Crystal	Space group	Theory	⟨d⟩ from the In site to its 6 NNs [Å]
InSbSeTe2	Cm	DFT (PBEsol)	3.023